DFT results

cubic NbIr₃(100)/cubic BaZrO₃(100) interface; r²SCAN+rVV10 (remark: this method failed a lab check: work of separation); work of separation (WoS): 1.84 J/m^2